Task: estimate the PBE0-D3(BJ)//ωB97X-D3(BJ) result for the reactant complex of the gas-phase protolysis Ir(acac)(cod) + (CH3)2NNH2 → Ir(CH3N(CH3)NH)(cod) + Hacac (singlet; Hacac: acetylacetone (enol), acac: acetylacetonate, cod: 1,5-cyclooctadiene) (remark: not checked against measurements).
Answer: enthalpy minus the summed enthalpies of the isolated reactants, all at 298 K -17.3 kJ/mol

Task: estimate the r2SCAN+rVV10 result for the band of the symmetric B-O stretch of OH bonded to B (mixed with the Si-O stretch of O bonded to B and Si; motion of the slab's own bonds; one mode per cell) at the reacting site before the step B-O-H* + Hf(NMe2)4 → B-O-Hf(NMe2)3* + HNMe2 (earlier: BCl3 binds at O-H and loses Cl as HCl, then H2O replaces the grafted group's Cl with OH, releasing HCl (twice)) on α-cristobalite SiO2(101) with 4.9 single silanols per nm² (1.6 nm² cell) (remark: not checked against measurements; less sure, as it couples to atoms that were held).
Answer: out-of-plane IR intensity per cell 7.6 km/mol

Q: What does HSE06 on r2SCAN geometries give for a Zn atom (bonded to 4 O; 3.72 Å from the defect) at interstitial H (charge -1; as H on metal; nearest metals Zn at 1.6 Å, Zn at 2.4 Å, In at 2.7 Å, In at 3.3 Å and In at 3.4 Å) in a-InZnO (In:Zn = 2:1) (remark: such values missed their lab check; a learned potential made the glass; usually not the lowest form at this charge)?
A: The ⁶⁷Zn quadrupolar coupling constant C_Q is -18.9 MHz.

Q: What does DFT (r2SCAN) give for N on Ge's site next to interstitial O in diamond-cubic Ge (Fd-3m) (net spin 1 μB at charge 0 and 0 μB at charge -1) (remark: such barriers missed their lab check, and real ones can be far lower)?
A: The classical barrier to electron trapping by the defect in charge state 0, from configuration-coordinate curves is 0.00 eV.

Q: What does RPBE on r2SCAN+rVV10 geometries give for a shorted capacitor of polar (Pca21) Hf0.5Zr0.5O2 (001) between Au(111) electrodes (8 cation planes thick, ordered alloy, fcc Au strained to fit the film, abrupt single-domain model, polarization counted from cubic fluorite) (remark: the same calculation in r2SCAN+rVV10 missed its lab check; an electrode reconstructed; includes any change in the interface's bonding)?
A: The change in electron barrier height on polarisation reversal (pointing away from the electrode minus towards it) is -0.10 eV.

Q: What does hybrid DFT (HSE06) give for Ba on Hf's site next to S on O's site in monoclinic HfO2 (P21/c) (charge -1, spin 1/2, on the O site with 3 Hf at a mean 2.08 Å, about C1 symmetry, nucleus: Ba with 6 O at 2.36 to 2.61 Å and 1 S at 2.97 Å, part of the defect, 2.97 Å from the atom with the most spin) (remark: this charge is never the stable one; the isotropic part lacks core polarization)?
A: The principal ¹³⁷Ba hyperfine value (smallest in size) is 34.7 MHz, the principal ¹³⁷Ba hyperfine value (middle in size) is 35.1 MHz and the principal ¹³⁷Ba hyperfine value (largest in size) is 92.7 MHz.

Q: What does hybrid DFT (HSE06) give for gallium substituting for phosphorus in zinc-blende indium(III) phosphide (charge -1, spin 1/2, about C1 symmetry, nucleus: P with 4 In at 2.56 to 2.58 Å, 4.21 Å from the atom with the most spin)?
A: The integrated spin magnetization in the atom's Voronoi volume is 0.066 electrons, the s-orbital spin population in the atom's PAW sphere is 0.004 electrons, the net p-electron spin within the atom's projector augmented-wave sphere is 0.033 electrons and the N$_{d}$↑ − N$_{d}$↓ in the atom's PAW sphere is 0.001 electrons.

Q: What does RPBE//rev-vdW-DF2 give for the dissociation of BOC(CH$_{3}$)(CHC(CH$_{3}$)(O))* into acac* and B* on Mo(111) (acac: acetylacetonate)?
A: The activation energy (E$_{a}$) relative to the adsorbed reactant state is 0.76 eV.

Task: estimate the B2GP-PLYP-D3(BJ)//ωB97X-D3(BJ) result for the gas-phase dissociative ionization e⁻ + Cu(acac)(PMe3) → Cu(acac) + PMe3⁺ + 2 e⁻ (acac: acetylacetonato) (remark: not checked against measurements).
Answer: thermochemical threshold at 0 K 9.63 eV

Task: estimate the r2SCAN-D4/SMD//B3LYP-D4 result for the aqueous HfF$_{3}$-OHf(OH)$_{3}$ + HF reaction (Hf–O cleavage, HfO$_{2}$ cluster model) (3 additional explicit water molecules, 1 M etchant, alternative to the lowest pathway found, incoming group binds to the metal first) (remark: this method missed its lab check; the metal has fewer neighbors than in many solids, so may react far more easily than its film; the metal may hold too few waters; ωB97M-V's barriers on metals are below measured ones; forms with a further bridge, which can be much lower, were left out).
Answer: largest free energy barrier at 25 °C measured from the reactants or any preceding minimum 59.7 kJ/mol

Q: What does TASK give for near-interface V_O, amorphous Al$_{2}$O$_{3}$ on 1L WSe$_{2}$ (5.8 Å deep in the a-Al$_{2}$O$_{3}$ layer measured from interface 1, bonded to 4 Al) (remark: one site in one model; one charge is only metastable; an unsure charge correction; a lower structure may be missing; the same calculation in HSE06 missed its lab check)?
A: The +2/+1 transition energy above the valence-band top of single-layer WSe$_{2}$ is 2.75 eV and the +2/0 transition energy above the valence-band top of single-layer WSe$_{2}$ is 1.96 eV.

Q: What does hybrid DFT (HSE06) give for a pair made of yttrium substituting for aluminum and magnesium substituting for aluminum in alpha-aluminium oxide (R$\bar{3}$c, No. 167) (charge +2, spin 3/2, about C1 symmetry, nucleus: O with 3 Al at 1.89 to 2.14 Å, with the most spin)?
A: The smallest-magnitude principal value of the ¹⁷O hyperfine tensor is 20.0 MHz, the ¹⁷O principal hyperfine coupling constant (middle by magnitude) is 20.3 MHz, the largest-magnitude principal value of the ¹⁷O hyperfine tensor is -92.5 MHz and the core correction A$_{1c}$ to the ¹⁷O Fermi-contact hyperfine coupling is 31.8 MHz.

Q: What does DFT (r2SCAN) give for a Ga atom (bonded to 4 O; 2.90 Å from the defect) at interstitial H (charge -1; as H on metal; nearest metals Ga at 1.6 Å, Ga at 2.8 Å, Ga at 2.9 Å, Ga at 3.0 Å and Ga at 3.2 Å) in non-crystalline Ga$_{2}$O$_{3}$ (remark: not checked against measurements; a learned potential made the glass; usually not the lowest form at this charge; without the cell's charged background, about 0.2 eV higher per unit of positive charge; with the core hole its sign may differ)?
A: The Ga 1s binding energy shift in the initial-state approximation, relative to the Ga mean in the pristine film is 0.14 eV and the initial-state Ga 1s core-level shift (CLS) from the same atom's binding energy in the pristine structure is -0.23 eV.

Task: estimate the ωB97M-V/C-PCM//B3LYP-D4 result for the aqueous cleavage of the Al-As bond of AlCl2(H2O)-AsH2 (a cluster model of AlAs) by H3PO4 (3 further explicit waters, etchant at 1 mol/L, a path on which the metal first binds the new group) (remark: this method missed its lab check; includes the metal's uptake of water; the metal may hold too few waters).
Answer: free energy of the product complex with respect to the isolated reactants at 25 °C -122.6 kJ/mol

Q: What does r2SCAN on HSE06 geometries give for Be on C's site next to Sn on C's site in C (Fd-3m) (charge -1, spin 1/2, about C3v symmetry, nucleus: C with 4 C at 1.52 to 1.54 Å, 3.51 Å from the atom with the most spin, mean of 3 alike)?
A: The integrated spin magnetization in the atom's Voronoi volume is 0.025 electrons.

Q: What does DFT (r2SCAN) give for an In atom (bonded to 5 O; to 4 O without the defect; 2.72 Å from the defect) at interstitial H (charge +1; as a hydroxyl; nearest metals Zn at 2.5 Å, Ga at 2.5 Å, Zn at 2.5 Å, In at 2.7 Å and In at 2.7 Å) in amorphous In-Ga-Zn oxide (In:Ga:Zn = 2:1:2) (remark: such values missed their lab check, which had only other elements; a learned potential made the glass; includes a lasting rearrangement of the glass)?
A: The indium-115 quadrupolar coupling C_Q is 234 MHz and the EFG tensor asymmetry is 0.80.

Task: estimate the hybrid DFT (HSE06) result for a pair made of silicon substituting for boron and carbon substituting for boron in h-boron nitride (P6$_{3}$/mmc, No. 194) (at the measured lattice, charge +1, spin 1/2, about C1 symmetry, nucleus: B with 3 N at 1.43 to 1.46 Å, 2.64 Å from the atom with the most spin).
Answer: boron-11 quadrupole coupling constant (QCC) 3.67 MHz, asymmetry parameter of the electric-field-gradient (EFG) tensor 0.12, integrated spin magnetization in the atom's Voronoi volume 0.006 electrons and net p-electron spin within the atom's projector augmented-wave sphere 0.003 electrons

Task: estimate the optB88-vdW//rev-vdW-DF2 result for chlorine loss from adsorbed SiHCl (SiHCl* → SiH* + Cl*) on the Ni/Si-terminated NiSi(010) slab with bulk axes b < a < c (remark: not checked against measurements).
Answer: ΔE$_{r}$ (each adsorbed species calculated separately) -0.19 eV

Q: What does harmonic transition-state theory on rev-vdW-DF2 give for Al(CH$_{3}$)$_{2}$Cl$_{2}$* → Al(CH$_{3}$)$_{2}$Cl* + Cl* on Al/Ru-terminated RuAl(110) (remark: this method missed its lab check on barriers; no saddle was found on the path; further bonds break past the saddle)?
A: The log10 of the reverse rate constant in s⁻¹ at 300 °C, per site at unit coverages is 10.6.

Task: estimate the DFT (PBEsol) result for titanium hopping between interstitial positions in wurtzite beryllia (path: the lowest for long-range travel within one plane, charge +2) (remark: the supercell may bias an open shell's anisotropy; not checked against measurements).
Answer: rate of change of the diffusion barrier with equibiaxial tensile strain in the (001) plane 57 meV/%, minimum strain derivative of the migration barrier over orientations, uniaxial stress along [100] (tensile strain positive) -21 meV/% and upper limit over orientations of the slope of hopping barrier versus tensile strain, uniaxial loading along [100] 62 meV/%

Task: estimate the hybrid DFT (HSE06) result for a pair made of phosphorus substituting for nitrogen and fluorine substituting for nitrogen in wurtzite gallium(III) nitride (charge +1, spin 1/2, about C1 symmetry, nucleus: Ga with 4 N at 1.94 to 1.95 Å, 3.14 Å from the atom with the most spin) (remark: this charge is never the stable one; the isotropic part lacks core polarization).
Answer: gallium-69 contact hyperfine constant 49.3 MHz and axial hyperfine coupling constant b of ⁶⁹Ga (with A∥ = a + 2b) 3.18 MHz

Task: estimate the HSE06 on r2SCAN geometries result for an O atom (bonded to 1 In and 2 Ga at 1.87 to 2.29 Å) in a-InGaO (In:Ga = 2:1) (quenched structure 8, no defects) (remark: such values missed their lab check; a learned potential made the glass).
Answer: C_Q (e²qQ/h) of ¹⁷O 2.48 MHz

Q: What does HSE06 ΔSCF on r2SCAN+rVV10 geometries give for an N atom (in C6H18N3Ta; bonded to 2 C and Ta; N-C 1.46 Å, N-Ta 1.94 Å) of the adsorbed product of the step O-H* + O-Ta(NMe2)4* → (O)2Ta(NMe2)3* + HNMe2 (earlier: Ta(NMe2)5 binds at O-H and loses NMe2 as HNMe2) on a-InGaZnO$_{4}$ (6.9 OH/nm²) (surface concentration Γ = 0.86 nm⁻²) (remark: its lab check passed, but had no case like this; one small patch, and a learned potential made the glass; the surface is metastable, as it has a lower form; the product may have lower forms)?
A: The binding energy E$_{b}$ of the nitrogen 1s level with respect to the vacuum level of the surface without adsorbates (calibrated to one measured line) is 404.05 eV.

Q: What does DFT (r2SCAN) give for vanadium at the (11$\bar{2}$1)[1$\bar{1}$00] symmetric tilt grain boundary in hcp ruthenium (Γ = 1/0.84 atoms/nm²) (remark: this method missed its lab check)?
A: The energy change on moving the solute from a substitutional site in bulk Ru to the most stable segregation site is -0.33 eV.